First-principles data

Q: What does TPSS give for the Y2MgBaO5(100) surface (Immm) (5.6 Å slab) (remark: doubtful: it includes the strain energy of another functional's geometry)?
A: The γ_surf is 1.3 J m-2.

Task: estimate the r²SCAN result for a neutral cadmium-on-magnesium antisite in Cd5MgS6 (P3m1) (simulation box of 48 atoms).
Answer: mean radial shift ⟨Δr⟩ of the defect's first neighbours (negative if inward) 0.074 Å and maximum host-atom displacement 0.090 Å